Calculated properties

compound  method  remark  activation barrier relative to the adsorbed reactant [eV]
surface reaction cyclo[CH2CH2CH2CH2CH2CH2](ads) → cyclo[CH2CH2CH2CH2CH2CH](ads) + H(ads) on Ru(10-11)  RPBE//rev-vdW-DF2  the reactant is unbound in this method, so this means little  0.79